DFT results

## orthorhombic ordered W0.375Mo0.625 (No. 65)
r2SCAN results
density of states at the Fermi energy including spin-orbit interaction: 0.46 per eV per atom

## monoclinic Rb2ScPaSe4 (No. 10)
r2SCAN+rVV10 results
density of states at the Fermi energy including spin-orbit interaction: 0.46 per eV per atom